DFT results

formula & space group & system & method & density of states within about 0.2 eV of the Fermi level [states/eV per atom] \\
\hline
Al$_{3}$Ti$_{3}$Co$_{2}$ & Pmmm & in the unit cell of Co$_{2}$Cu$_{3}$Al$_{3}$ & GGA-PBEsol & 0.552 \\